Calculated properties

r2SCAN+rVV10 predicts that the etch step (*Si)GeH2Cl + HCl(g) → *SiH + GeH2Cl2(g) (HCl breaking the last Ge-Si back bond) on Si(111), with one H on each top Si atom (1.15 nm² cell) has a change in the cell's outward dipole (at the transition state, from the surface before the step) of -0.29 e Å, a Hirshfeld charge of the reacting Si atom (at the transition state) of 0.06 e, a Hirshfeld charge of the reacting Ge atom (at the transition state) of 0.34 e, a Hirshfeld charge of the reacting Cl atom (at the transition state) of -0.28 e, a Hirshfeld charge of the reacting H atom (at the transition state) of -0.03 e and a change in the cell's outward dipole (after the step, with any gaseous product gone, from the surface before the step) of 0.18 e Å.

r2SCAN+rVV10 gives the etch step (*O)3SiF + CH3F(g) → (*O)2SiF2 + *OCH3 (CH3F breaking the Si-O back bond) on α-cristobalite SiO2(101) with 4.9 single silanols per nm² (1.63 nm² cell) a change in the cell's outward dipole (with the products adsorbed, from the surface before the step) of 0.15 e Å.